Simulation summary

ordered Mg0.5Hg0.5Te (C2/c) / PBE0 / calculated largest spacing between adjacent energy levels near the Fermi level 2.837 eV / calculated HOMO-LUMO energy gap ΔEHL 2.837 eV